Calculated properties

r2SCAN+rVV10//rev-vdW-DF2 gives SiH4* → SiH3* + H* on Si-terminated tetragonal MoSi2(112) with 16.9 preadsorbed Si atoms/nm² (1.24 nm² cell) (remark: the same calculation in rev-vdW-DF2 missed its lab check on clean surfaces' barriers; the layer has a lower arrangement that the search missed; the surface itself rearranges; counts from the reactant's rearranged layer) a saddle-point energy with respect to the gaseous reactant of 0.16 eV. optB88-vdW//rev-vdW-DF2 gives the dissociation of adsorbed Si2H6 into adsorbed SiH3SiH2 and H on O-precovered Ru(0001) (5.9 O atoms per nm²) (1.02 nm² cell) (remark: the same calculation in rev-vdW-DF2 missed its lab check on clean surfaces' barriers) a saddle-point energy with respect to the gaseous reactant of -3.44 eV. RPBE//rev-vdW-DF2 gives breakdown of SiCl3CH3 already adsorbed on molybdenum (110) into CH3* and SiCl3* (remark: the path may rise further; only an estimate, as no saddle converged; further bonds break past the saddle) a saddle-point energy with respect to the gaseous reactant of 0.57 eV. rev-vdW-DF2 gives the reaction Ir(EtCp)(cod)* → Ir(cyclo[CCH2CH2CHCHCH2CH2CH])(EtCp)* + H* on Ir(111) precovered with 0.6 (EtCp) per nm² (1.61 nm² cell, cod: 1,5-cyclooctadiene) (remark: this method missed its lab check on clean surfaces' barriers; any barrier to entering the layer is left out) a saddle-point energy with respect to the gaseous reactant of -0.70 eV. RPBE//rev-vdW-DF2 predicts that dissociation of surface-bound cyclo[CH2CH2CH2CH2CH2CH2] into cyclo[CH2CH2CH2CH2CH2CH]* and H* on RuAl(100) terminated by Al has a saddle-point energy with respect to the gaseous reactant of 1.82 eV. r2SCAN+rVV10//rev-vdW-DF2 gives the reaction AlH3(N(CH3)3)* → AlH2(N(CH3)3)* + H* on Al/Sc-terminated Al3Sc(111) precovered with 16.4 Al per nm² (1.16 nm² cell) (remark: the same calculation in rev-vdW-DF2 missed its lab check on clean surfaces' barriers; the barrier may be too high, as the path starts above the reactants' lowest state; the surface itself rearranges) a saddle-point energy with respect to the gaseous reactant of -0.81 eV. RPBE//rev-vdW-DF2 gives the reaction Rh(cod)(Cp)* → Rh(cyclo[CH2CH2CHCHCH2CHCHCH])(Cp)* + H* on Rh(111) (cod: 1,5-cyclooctadiene) a saddle-point energy with respect to the gaseous reactant of 1.08 eV. rev-vdW-DF2 gives the reaction AlH2(N(CH3)2)* → AlH2* + N(CH3)2* on Al/Ir-terminated IrAl(110) (remark: this method missed its lab check) a saddle-point energy with respect to the gaseous reactant of -2.68 eV. r2SCAN+rVV10//rev-vdW-DF2 gives the reaction CuCl* → Cu* + Cl* on Al-terminated θ-CuAl2(001) precovered with 15.7 Al per nm² (1.46 nm² cell) (remark: the same calculation in rev-vdW-DF2 missed its lab check on clean surfaces' barriers; the surface itself rearranges) a saddle-point energy with respect to the gaseous reactant of -3.97 eV. RPBE//rev-vdW-DF2 gives the reaction SiCl3N(CH3)2* → SiCl2N(CH3)2* + Cl* on Si-terminated C54-TiSi2(111) a saddle-point energy with respect to the gaseous reactant of 1.36 eV. r2SCAN+rVV10//rev-vdW-DF2 predicts that breakdown of Al(CH2CHCH2)(CH3)2 already adsorbed on Al/Co-terminated CoAl(110) into Al(CH3)2* and CH2CHCH2* (remark: the same calculation in rev-vdW-DF2 missed its lab check; only an estimate, as no saddle converged; the slab's lower magnetic state isn't used) has a saddle-point energy with respect to the gaseous reactant of -2.86 eV. RPBE//rev-vdW-DF2 gives surface decomposition of SiFI3* to SiFI2* + I* on the Si termination of CoSi2(111) a saddle-point energy with respect to the gaseous reactant of 0.87 eV. RPBE//rev-vdW-DF2 gives surface decomposition of SiI2* to SiI* + I* on the Si termination of NbSi2(10-12) a saddle-point energy with respect to the gaseous reactant of -1.41 eV.